Calculated properties

ordered In0.5Ga0.5Se (R3m); r2SCAN+rVV10; total magnetic moment per atom: 0.0 μB/atom
Cu2Au6Al (P4_2/mnm); r²SCAN; total magnetic moment per atom: 0.0 μB/atom
WAl2As4 (P6_3/mmc); r2SCAN+rVV10; total magnetic moment per atom: 0.0 μB/atom
CdBeO2 (P2_1/c); r²SCAN; total magnetic moment per atom: 0.0 μB/atom
VZnC (P4/nmm); r²SCAN; total magnetic moment per atom: 0.0 μB/atom
CaIn3Ge4 (Pc); r²SCAN; total magnetic moment per atom: 0.0 μB/atom
Sr2MoO5 (P4mm); r²SCAN; total magnetic moment per atom: 0.0 μB/atom
TiNb4Te2S6 (P-1); r²SCAN (remark: the magnetic order is undecided); total magnetic moment per atom: 0.1 μB/atom
TmYMn2C2 (P-4m2); r²SCAN (remark: 4f moments left out); total magnetic moment per atom: 0.0 μB/atom
Cu2TiO5 (C2/m); r²SCAN; total magnetic moment per atom: 0.0 μB/atom
TiTaF7 (I4mm); r2SCAN+U+rVV10; total magnetic moment per atom: 0.0 μB/atom
SnMo2O6 (C2/c); r2SCAN+U+rVV10 (remark: the magnetic order is undecided); total magnetic moment per atom: 0.2 μB/atom
AgMg2(PO4)2 (P2_1/c); r²SCAN (remark: the magnetic order is undecided); total magnetic moment per atom: 0.1 μB/atom
SrCa2C3O (Pnma); r²SCAN; total magnetic moment per atom: 0.0 μB/atom
RuNbO5 (P-1); HSE06+D3; total magnetic moment per atom: 0.0 μB/atom
TiCO3 (P-3); r2SCAN+U+rVV10; total magnetic moment per atom: 0.0 μB/atom
ScGa5As (Cmcm); r²SCAN; total magnetic moment per atom: 0.0 μB/atom
AlReO4 (C2/m); HSE06; total magnetic moment per atom: 0.0 μB/atom
In2S (P6_3/mmc); r2SCAN+rVV10; total magnetic moment per atom: 0.0 μB/atom
YFeZnGe2 (P3m1); r²SCAN; total magnetic moment per atom: 0.0 μB/atom
MoIrAl3 (P-3m1); r²SCAN; total magnetic moment per atom: 0.0 μB/atom
ordered InTe0.5Se2.5 (P3m1); r2SCAN+rVV10; total magnetic moment per atom: 0.0 μB/atom
Ga5C (P2/m); r²SCAN; total magnetic moment per atom: 0.0 μB/atom
VCo3Pd2 (C2/m); PBEsol; total magnetic moment per atom: 0.7 μB/atom
Mo4Ir5Ge (P4/mmm); r²SCAN; total magnetic moment per atom: 0.0 μB/atom
VCr3Al2 (P4mm); r²SCAN; total magnetic moment per atom: 0.1 μB/atom
YTiNb (I4/mmm); r²SCAN; total magnetic moment per atom: 0.0 μB/atom
Nb6C (C2/m); r²SCAN; total magnetic moment per atom: 0.0 μB/atom
corundum-type In2O3; r2SCAN+U; total magnetic moment per atom: 0.0 μB/atom
Ti2Ni3Bi3 (C2/m); r2SCAN+rVV10; total magnetic moment per atom: 0.0 μB/atom
LaMn2Al2 (I4/mmm); r²SCAN; total magnetic moment per atom: 0.0 μB/atom
Co2GaTaS6 (I4_1/amd); r2SCAN+rVV10; total magnetic moment per atom: 0.1 μB/atom